Simulation summary

Formula	Space group	Case	Functional	Remark	Result
Ru(C2H5)Cp(CO)2 adsorbed on Ru(0001) precovered with 1.3 (Cp) per nm²	-	lateral cell area: 1.59 nm²	RPBE//rev-vdW-DF2	the same calculation in rev-vdW-DF2 missed its lab check on clean surfaces	adsorption energy (negative values indicate binding) -0.20 eV; change in adsorbate binding energy from the clean surface (positive = weakened, negative = strengthened) 0.14 eV
β-Si3N4(0001) bearing 6.0 NH2 and 6.0 NH per nm², following the adsorption of 0.7 HCl per nm²	-	A = 1.50 nm² per surface cell	r²SCAN+rVV10	-	mean Bader charge per added hydrogen atom bonded to 1 N 0.49 e; mean H-N bond length for added H bonded to 1 N 1.067 angstrom
alpha-Al2O3	R-3c	substitutional P on the O site, most stable configuration of each charge state	DD-r²SCAN	the supercell may bias an open shell's anisotropy; not checked against measurements	lowest principal elastic dipole moment at charge 0 (positive sign: defect expands the lattice) 16.1 eV; intermediate principal elastic dipole component, charge 0 (sign convention: positive = expansive) 29.7 eV; P1 in the 0 charge state (elastic dipole principal values ordered P1 ≥ P2 ≥ P3, positive for dilatation of the crystal) 39.1 eV
zinc-blende Ge0.5Si0.5	-	substitutional Ta on the Ge site, at the chemical-potential limit giving the lowest formation energy, Δμ(Ta) = -1.38 eV, Δμ(Ge) = 0 eV (elemental references)	r²SCAN with HSE06 band edges	not checked against measurements	charge-state +1 formation energy (EF at the VB maximum) 4.61 eV; charge-state 0 formation energy (EF at the VB maximum) 4.69 eV; charge-state -1 formation energy (EF at the VB maximum) 5.24 eV; charge-state -2 formation energy (EF at the VB maximum) 6.83 eV; midgap formation energy 4.69 eV
gaseous allyl⁻	-	singlet, anion of: allyl radical	ωB97X-D3(BJ)	-	shortest bond distance r(C–H) 1.086 angstrom; largest bond distance r(C–H) 1.097 angstrom; C–C bond length 1.390 angstrom
hydroxylated Y2O3 (bixbyite) (111), 3.1 bridging OH/nm^2	-	reaction O-H* + SiMe3(NMe2) → O-SiMe3* + HNMe2 (first ligand exchange), lateral cell area of 1.94 nm²	r²SCAN+rVV10	-	new Si-O bond length in the product 1.63 angstrom
fcc Cu(111) / D513 Pd2Al3(11-20) junction	-	stack given from the bottom upwards, 20:3 matched surface cells, coherency strain up to 1.1%, azimuthal misorientation 13° between successive crystals' close-packed rows	PBEsol + Landauer transport	the same calculation in r2SCAN missed its lab check on sharp joins of pure metals; an idealized interface	resistance–area product (RA) 0.663 fΩ m²; mean electron reflection probability for incidence from the lower Cu 54.9 %; mean R for electrons entering the interface from the upper Pd2Al3 11.2 %; area-normalised Landauer conductance, G/A 0.4989 ×10¹⁵ S/m²
trimethylsilylated α-cristobalite SiO2(101) (2.4 OSiMe3/nm², 2.4 OH/nm²)	-	C atom (bonded to 3 H and Ga; one of 3 alike) of intact adsorbed GaMe3, adsorbed at a surface density of 0.61 × 10¹⁴ per cm²	r²SCAN+rVV10	one of several forms of this termination	interatomic distance between bonded C and H atoms 1.09 angstrom; interatomic distance between bonded C and Ga atoms 1.98 angstrom; height z (z = 0 at the top heavy atom of the adsorbate-free surface) -0.4 angstrom
ZrO2:Si,Sn (6.25 and 6.25 cat%, respectively) in the monoclinic P21/c phase	-	zero pressure, one Zr28Si2Sn2O64 SQS	LDA	not checked against measurements; a more distorted form of the stress-free monoclinic phase is lower	average high-frequency dielectric constant ε∞ 5.16
amorphous InGaZnO4 of low density (5.24 g/cm³)	-	O atom (bonded to 1 In, 1 Ga and 1 Zn; 3.69 Å from the defect) at an O vacancy (charge +2; the missing O was bonded to 1 In, 1 Ga and 1 Zn; nearest metals In at 2.5 Å, Zn at 2.7 Å, Ga at 2.8 Å, Zn at 3.0 Å and In at 3.1 Å)	HSE06 on r²SCAN geometries	such values missed their lab check; a learned potential made the glass	C_Q (e²qQ/h) of ¹⁷O 4.56 MHz
β-SiC	-	substitutional Y on the Si site, q = -1, defect density 1×10²⁰ cm⁻³, without phonon-carrier scattering	HSE06 (partly with r²SCAN force constants) + T-matrix and Boltzmann transport	the same calculation in r2SCAN missed its lab check on dopants that give free carriers; the defect's scattering is probably a little low; from a small supercell, whose images affect the defect strongly	average rate of phonon scattering by defects at 2 THz from bond-stiffness changes alone 0.45 ns⁻¹; average rate of phonon scattering by defects at 3 THz from bond-stiffness changes alone 2.9 ns⁻¹; average rate of phonon scattering by defects at 4 THz from bond-stiffness changes alone 15 ns⁻¹; average rate of phonon scattering by defects at 6 THz from bond-stiffness changes alone 300 ns⁻¹; average rate of phonon scattering by defects at 8 THz from bond-stiffness changes alone 150 ns⁻¹; average rate of phonon scattering by defects at 12 THz from bond-stiffness changes alone 43 ns⁻¹
anatase TiO2	I4_1/amd	Ti-site vacancy, charge -1, spin 1/2, about Cs symmetry, nucleus: O with 1 O at 1.31 Å and 2 Ti at 2.01 to 2.23 Å, 1.31 Å from the atom with the most spin	PBEsol on HSE06 geometries	this charge is never the stable one; the state is in doubt	isotropic part of the ¹⁷O hyperfine tensor -18.0 MHz; oxygen-17 anisotropic hyperfine constant b, defined by A∥ = a + 2b -72.1 MHz; oxygen-17 quadrupole coupling constant (QCC) -12.2 MHz; spin density integrated over the atom's Voronoi cell 0.419 electrons
gaseous PH(NMe2)	-	name: (dimethylamido)hydridophosphorus	ωB97M-V without VV10//ωB97X-D3(BJ)	-	dipole moment μ 2.24 D
bare Pt(111)	-	ordered monolayer of the thiol C18H38S (R-SH → RS* + ½ H2, R = octadecyl), 5 molecules per nm², 1 per cell	rev-vdW-DF2	not checked against measurements	average reaction energy per adsorbate (uncoated surface and gas as reference, negative = favourable) -2.81 eV; areal reaction energy ΔE/A (uncoated surface and gas as reference, ΔE < 0 favorable) -14.0 eV/nm²; bare-substrate work function 5.99 eV
unsupported (100) nanosheet comprising 6 cationic layers of orthorhombic Pca21-Hf0.5Zr0.5O2	-	polar axis c, Hf and Zr in alternate planes, 1×2 cell, bare, doped with 2 La for Hf and 1 O vacancy per 51 Å² cell, dopants in the second cation layer at the face with the lower vacuum level before doping	PBEsol on r²SCAN+rVV10 geometries	not checked against measurements	energy of solution of lanthanum from hexagonal La2O3, forming monoclinic HfO2 0.617 eV per La; doping-induced change in the vacuum-level step (face with the higher undoped vacuum level minus face with the lower) 0.82 eV
clean Si(001)-(2×1) surface	-	band of the Ge-H stretch of GeH bonded to Ge and two Si (one mode per cell) at the reacting site after the step PH3(g) → PH2* + H* (at the two atoms of one dimer (bare Ge and bare Ge)), A_cell = 2.4 nm²	r²SCAN+rVV10	the product may have lower forms	harm. freq. 2082 cm^-1; band position with Morse anharmonic correction 2002 cm^-1; harmonic band position after H → D exchange 1482 cm^-1
rutile-type TiO2 with 2 substitutional Al on the Ti sublattice and 1 vacancy on the O sublattice per 8-formula-unit cell	-	lowest arrangement found, (101) film at 0% biaxial strain, space group Cm, the ideal rutile cell's axes, single domain at 0 K and fixed strain	LDA	the same calculation in r2SCAN+rVV10 missed its lab check; undoped rutile TiO2 comes out much too soft	smallest principal value of the zero-frequency dielectric tensor 27.8; second-largest eigenvalue of the total (electronic + ionic) dielectric tensor 34.4; highest principal value of the static permittivity tensor 67.4
aqueous conversion of [Ce(C2O4)(OH)(H2O)4] (distorted capped trigonal prismatic, doublet, ligand bound by 2 carboxyl O) to [Ce(C2O4)(OH)(H2O)5] (dodecahedral, doublet, ligand bound by 2 carboxyl O)	-	balanced by liquid water; ligand, in any protonation state: oxalate	ωB97M-V/SMD//B3LYP-D4 with no outer waters	not checked against measurements; a structure keeps a stray imaginary mode	change in standard Gibbs free energy at 25 °C 4.7 kJ/mol
tetragonal CoLaGe3	I4mm	r²SCAN geometry	PBEsol + Boltzmann transport with a constant mean free path	not checked against measurements	transverse orbital magnetoresistance Δρ/ρ at Bλ = 100 T nm (averaged over three axes) 1.1 %; transverse orbital magnetoresistance Δρ/ρ at Bλ = 1000 T nm (averaged over three axes) 34 %; longitudinal orbital MR (three-axis average, field × mean free path = 100 T nm) 0.45 %; longitudinal orbital MR (three-axis average, field × mean free path = 1000 T nm) 12 %
a shorted capacitor of tetragonal (P4mm) BaTiO3 (001) between Ni-ended NiAl(001) electrodes	-	17 cation planes thick, ending in TiO2, CsCl-type NiAl strained to fit the film, abrupt single-domain model	RPBE on r²SCAN+rVV10 geometries	the same calculation in HSE06 missed its lab check; carriers spilled into the film in r2SCAN+rVV10, so barriers and fields reflect a pinned band edge, not the interface	φBn at the interface where P points from the electrode into the film 0.07 eV; electron barrier Φe at the interface with positive bound polarization charge -0.26 eV; depth of the valence-band maximum below the electrode Fermi level (P away from the interface) 1.83 eV; Φp (P pointing toward the interface) 2.16 eV
wurtzite Zn0.67Mg0.33O(0001) film sandwiched between Ti-terminated TiN(111) electrodes under short-circuit conditions	-	8 cation planes thick, ordered alloy with zigzag chains of the rarer cation, rock-salt TiN strained to fit the film, single domain, planes counted from the interface that the polarization points away from	r²SCAN+rVV10	not checked against measurements; the electrode is strained by up to 6.1%; an interface reacted	avg. cation Bader charge, cation plane no. 1 1.01 e; avg. cation Bader charge, cation plane no. 2 1.37 e; avg. cation Bader charge, cation plane no. 3 1.39 e; avg. cation Bader charge, cation plane no. 4 1.40 e; avg. cation Bader charge, cation plane no. 5 1.41 e; avg. cation Bader charge, cation plane no. 6 1.40 e
Ti(CH3)* + H* → Ti* + CH4* over the N/Ti-terminated TiN (100) surface	-	-	rev-vdW-DF2	this method missed its lab check; the saddle is only one stage's, and another may be higher; a lower minimum lies just before the saddle; DFT didn't follow the whole path	ΔE‡ from the separately adsorbed reactants 0.21 eV
Pb	Fm-3m	slip by 1/6[11-2] on (111), beside an intrinsic fault, as in twinning	r2SCAN	not checked against measurements	unstable stacking fault energy γ_usf relative to the perfect crystal, relaxed only along the fault normal 70.2 mJ/m²; position of the unstable stacking fault as a fraction of the slip vector (normal relaxation only) 0.57; maximum restoring stress, relaxation along the plane normal only 0.36 GPa; generalized stacking fault energy (GSFE) at the end of the slip path, referenced to the perfect crystal, relaxed only normal to the fault plane 53.8 mJ/m²
monolayer MoS2 with F_S substitutions at a density of 11.5 nm⁻²	-	reaction S(surface) + HF(g) + 1/2 H2(g) → F(surface) + H2S(g), A = 1.40 nm² per surface cell	RPBE//r²SCAN+rVV10	not checked against measurements	cumulative average reaction energy up to this coverage, starting from zero 1.36 eV; average ΔE of reaction over the coverage range from 8.6 per nm² to the present coverage 1.38 eV
an isolated pair of neutral Na and Rh atoms	-	lowest electronic state found, relative to the separate atoms	scalar-relativistic ωB97M-V	not checked against measurements	interaction potential at an internuclear distance of 0.5 Å 968.4 eV; interaction potential at an internuclear distance of 0.6 Å 538.5 eV; interaction potential at an internuclear distance of 0.7 Å 320.1 eV; interaction potential at an internuclear distance of 0.8 Å 199.7 eV; interaction potential at an internuclear distance of 0.9 Å 127.3 eV; interaction potential at an internuclear distance of 1 Å 81.11 eV
decomposition of adsorbed Al(C2H5)I2 to adsorbed AlI2 and adsorbed C2H5 on Al-terminated θ-CuAl2(001)	-	-	r²SCAN+rVV10//rev-vdW-DF2	the same calculation in rev-vdW-DF2 missed its lab check	forward barrier Ea,fwd, referenced to the adsorbed reactant 0.54 eV; Ea,app (from the gas-phase reactant) -1.42 eV
gaseous Mo(EtCp)2⁺	-	quartet, cation of: bis(ethylcyclopentadienyl)molybdenum	PBE0-D3(BJ)//ωB97X-D3(BJ)	-	electronic energy difference E(doublet) − E(quartet) 0.33 eV
gaseous RhH(NH2)Cp	-	-	ωB97X-D3(BJ)	-	μ 2.18 D
an isolated pair of neutral Cl and Hg atoms	-	lowest electronic state found, relative to the separate atoms	scalar-relativistic Hartree-Fock	not checked against measurements	interaction potential at an internuclear distance of 2.2 Å -0.412 eV
hexagonal Ti5Si3	P6_3/mcm	vacancy-assisted W migration, Ti-site substitutional–vacancy pair, vacancy also on the Ti site	PBEsol on r²SCAN geometries	the same calculation in r2SCAN missed its lab check	Q at fixed vacancy concentration 3.06 eV
F-doped SnO2 (P42/mnm, 3.12% of O sites substituted, 1.7×10²¹ cm⁻³)	-	periodic neutral impurities, r2SCAN lattice of the undoped host, spin-orbit coupling neglected	HSE06 on r²SCAN geometries	not checked against measurements	VBM shift upon doping, with host-core alignment -0.072 eV; spectral weight retained by the valence band edge 95 %; VBM weight on F 0.2 %; dopant-induced CB edge shift (host-core reference) -0.290 eV; conduction-band-edge spectral weight after doping 99 %; percentage contribution of fluorine to the conduction band minimum (CBM) 0.7 %
*SiCH3 → *CH3 + *Si on Mo(110) predosed with carbon to 12.5 atoms nm⁻²	-	lateral cell area: 1.12 nm²	harmonic transition-state theory on optB88-vdW//rev-vdW-DF2	the same calculation in rev-vdW-DF2 missed its lab check on clean surfaces' barriers; the surface itself rearranges; the layer rearranges into a lower form than its reference; an adsorbed state may be short-lived; the layer has a lower arrangement that the search missed; the barrier may be too high, as the path starts above the reactants' lowest state; counts from the reactant's rearranged layer; the top may be too high, as its layer is in a higher form than the reactant's; may include a further rebuilding of the surface; the barrier may be too low, as DFT didn't follow the whole path	lg(k_rev/s⁻¹) at 300 °C, site-normalised, unit coverages -7.9